According to HISS + transition-state theory with a kT/h prefactor, a Si dangling bond (backed by two Si and one O) near the interface of SiO2 on Si(001) under 1.5% biaxial compression (0.7 Å into the Si from interface 2, total charge 0, reaction: Si• + H2 → Si-H + H) (remark: one path at one site in one model; the released atom ends up bonded, not free; the same calculation in HSE06 missed its lab check) has a log₁₀ of the forward reaction rate (s⁻¹) including zero-point energy at 125 °C of 7.2, a log₁₀ of the forward reaction rate (s⁻¹) including zero-point energy at 400 °C of 9.8, a log10 of the reverse-reaction rate per second with zero-point vibrational energy correction, 125 °C of 7.9 and a log10 of the reverse-reaction rate per second with zero-point vibrational energy correction, 400 °C of 10.2.

According to HSE06 + transition-state theory with a kT/h prefactor, an O vacancy near the interface of La-doped HfO2/SiO2 on Si(001) (1.0 Å into the amorphous HfO2 from interface 2, the first interface of SiO2 with HfO2, total charge 0, reaction: the O vacancy + H2 → 2 H on its cations) (remark: one path at one site in one model; not checked against measurements) has a log₁₀ of the forward reaction rate (s⁻¹) including zero-point energy at 125 °C of 7.7, a log₁₀ of the forward reaction rate (s⁻¹) including zero-point energy at 400 °C of 10.1, a log10 of the reverse-reaction rate per second with zero-point vibrational energy correction, 125 °C of 0.5 and a log10 of the reverse-reaction rate per second with zero-point vibrational energy correction, 400 °C of 5.8.

According to HISS + transition-state theory with a kT/h prefactor, an O vacancy near the SiO2/strained-Si0.5Ge0.5(001) interface, strain set by Si (5.7 Å into the amorphous SiO2 from interface 1, total charge +1, reaction: Si-H-Si → Si-Si + H on a nearby anion) (remark: one path at one site in one model; not checked against measurements) has a log₁₀ of the forward reaction rate (s⁻¹) including zero-point energy at 125 °C of -21.3 and a log₁₀ of the forward reaction rate (s⁻¹) including zero-point energy at 400 °C of -7.1.

According to HSE06 + transition-state theory with a kT/h prefactor, an O3≡Si• dangling bond near the SiO2/Si0.75Ge0.25(001) interface, with the Si0.75Ge0.25 pseudomorphically strained to Si (3.6 Å into the amorphous SiO2 from interface 2, total charge +1, reaction: Si-H → bare Si + H on a nearby anion) (remark: one path at one site in one model; a carrier stays in the bands, so the reacting atoms have another charge; this method missed its lab check) has a log₁₀ of the forward reaction rate (s⁻¹) including zero-point energy at 125 °C of -33.5, a log₁₀ of the forward reaction rate (s⁻¹) including zero-point energy at 400 °C of -14.3, a log10 of the reverse-reaction rate per second with zero-point vibrational energy correction, 125 °C of -0.8 and a log10 of the reverse-reaction rate per second with zero-point vibrational energy correction, 400 °C of 5.0.

According to HSE06 + transition-state theory with a kT/h prefactor, near-interface trivalent silicon (two Si back bonds, one O back bond), HfO2 on Si(001) (0.4 Å into the Si from interface 1, the upper (001) face of Si against HfO2, total charge 0, reaction: Si-H → bare Si + H in a nearby bond) (remark: one path at one site in one model; this method missed its lab check) has a log₁₀ of the forward reaction rate (s⁻¹) including zero-point energy at 125 °C of -22.0 and a log₁₀ of the forward reaction rate (s⁻¹) including zero-point energy at 400 °C of -7.5.

According to r2SCAN + transition-state theory with a kT/h prefactor, oxygen vacancy near the Al2O3/Si(001) interface (2.8 Å into the amorphous Al2O3 from interface 1, the upper (001) face of Si against Al2O3, total charge +1, reaction: H in the O vacancy → the vacancy + H on a nearby anion) (remark: one path at one site in one model; not checked against measurements) has a log₁₀ of the forward reaction rate (s⁻¹) including zero-point energy at 125 °C of -28.3, a log₁₀ of the forward reaction rate (s⁻¹) including zero-point energy at 400 °C of -11.2, a log10 of the reverse-reaction rate per second with zero-point vibrational energy correction, 125 °C of 5.3 and a log10 of the reverse-reaction rate per second with zero-point vibrational energy correction, 400 °C of 8.6.

According to HSE06 + transition-state theory with a kT/h prefactor, a trivalent carbon defect bonded to three silicon atoms near the interface of SiO2 on the polar faces of 4H-SiC (0.8 Å into the 4H-SiC from interface 2, the C face, (000-1), of 4H-SiC against SiO2, total charge +1, reaction: among the atoms of C-H + H on an anion, a step that breaks O-H and forms C-H) (remark: one path at one site in one model; a more direct path may be much lower; the reactants have a lower arrangement; this method missed its lab check) has a log₁₀ of the forward reaction rate (s⁻¹) including zero-point energy at 125 °C of -3.5 and a log₁₀ of the forward reaction rate (s⁻¹) including zero-point energy at 400 °C of 3.5.

According to r2SCAN + transition-state theory with a kT/h prefactor, a vacant oxygen site near the boundary between amorphous SiO2 and the (-201) face of β-phase Ga2O3 (1.0 Å into the β-Ga2O3 from interface 1, total charge +2, reaction: H in the O vacancy + H on a nearby anion → the vacancy + H2) (remark: one path at one site in one model; not checked against measurements) has a log₁₀ of the forward reaction rate (s⁻¹) including zero-point energy at 125 °C of -2.3, a log₁₀ of the forward reaction rate (s⁻¹) including zero-point energy at 400 °C of 4.1, a log10 of the reverse-reaction rate per second with zero-point vibrational energy correction, 125 °C of -3.4 and a log10 of the reverse-reaction rate per second with zero-point vibrational energy correction, 400 °C of 3.5.

According to r2SCAN + transition-state theory with a kT/h prefactor, a regular Si–N bond near the Si3N4/Al0.25Ga0.75N interface on the polar faces (1.1 Å into the amorphous Si3N4 from interface 2, the N face, (000-1), of Al0.25Ga0.75N against Si3N4, total charge 0, reaction: Si-N + H2 → Si-H + H-N) (remark: one path at one site in one model; the bonds that change differ from those named; not checked against measurements) has a log₁₀ of the forward reaction rate (s⁻¹) including zero-point energy at 125 °C of -17.6, a log₁₀ of the forward reaction rate (s⁻¹) including zero-point energy at 400 °C of -4.9, a log10 of the reverse-reaction rate per second with zero-point vibrational energy correction, 125 °C of -13.4 and a log10 of the reverse-reaction rate per second with zero-point vibrational energy correction, 400 °C of -2.4.

According to HISS + transition-state theory with a kT/h prefactor, a regular In-O bond near the interface of Al2O3 on In-terminated InP(001) (0.5 Å into the amorphous Al2O3 from interface 1, the upper cation-terminated (001) face of InP against Al2O3, total charge 0, reaction: In-O + H2 → In-H + H-O) (remark: one path at one site in one model; the bonds that change differ from those named; may include a change elsewhere in the stack; not checked against measurements) has a log₁₀ of the forward reaction rate (s⁻¹) including zero-point energy at 125 °C of 9.0 and a log₁₀ of the forward reaction rate (s⁻¹) including zero-point energy at 400 °C of 10.8.